Calculated properties

Within PBEsol, HfTaV<sub>2</sub>O<sub>6</sub> (space group R3) is found to have a magnetization M of 0.10 μB/atom.
Within EAM (force field), Co4NiAl3 (space group P4mm) (remark: doubtful: it relaxed to a cell whose proportions differ from the given one's by over 8%) is found to have a stiffness matrix element C44 of 139.1 GPa and a ν<sub>H</sub> of 0.314.
Within PBEsol+DMFT, Hf<sub>3</sub>Zr<sub>3</sub>CoBi<sub>2</sub> (space group P-62m) is found to have a largest paramagnetic-state d-shell local moment at long times of 0.122 μB, a max. d-shell μ<sub>inst</sub> of 1.450 μB and a quasiparticle mass renormalisation of 1.054.
Ni<sub>5</sub>Cu (space group P-6m2) ((0001) in-plane biaxial strain of -0.75%) was studied in MEAM (force field), where its volume per atom equals 10.9 Å³/atom.
Within r2SCAN, Ta<sub>3</sub>MnFe<sub>2</sub> (space group P4/mmm) is found to have a volume per atom of 14.4 Å³/atom.
Within HSE06, In<sub>2</sub>Al<sub>4</sub>P<sub>5</sub>Sb (space group P3m1) ((10-10) in-plane biaxial strain of +1.5%, no out-of-plane cell relaxation) is found to have a calculated band gap E<sub>g</sub> of 0.94 eV.
Within HSE06, Rh<sub>2</sub>Cd<sub>3</sub> (space group P-3m1) is found to have a calculated band gap E<sub>g</sub> of 0.00 eV.
Within r2SCAN, Ta<sub>2</sub>Nb<sub>7</sub> (space group C2/m) (under 2 GPa) is found to have an incompressibility of 188 GPa.